DFT results

Formula; Symmetry; Case; Method; Mean distance to the nearest neighbour [Å]; Distance between the film's outermost nuclei [Å]; Shortest distance between two atoms [Å]
LaNiO3; C2/c; (010) facet, slab thickness = 8.2 Å; PBEsol; 1.978; 7.454; 1.832
MgCd2Hg2Te5; Imm2; (010) facet, slab thickness = 4.6 Å; HSE06; 2.751; 2.885; 2.730
CuBiS2; R-3m; (11-20) facet, slab thickness = 6.3 Å; HSE06; 2.291; 3.916; 2.145
AgCuF6; R-3; (10-10) surface, 4.5 Å film; r2SCAN; 1.805; 4.006; 1.713
Hf3In4; P4/mbm; (110) facet, slab thickness = 14.3 Å; r2SCAN; 2.994; 12.29; 2.937
BaFeCoP2; I-4m2; (100) facet, slab thickness = 7.4 Å; PBEsol; 2.364; 6.048; 2.111
Pt3Ni5; R3m; (11-20) facet, slab thickness = 4.0 Å; PBEsol; 2.403; 2.690; 2.206
Zr6ZnSb2; P-62m; (10-10) surface, 19.8 Å film; r2SCAN; 2.852; 18.03; 2.680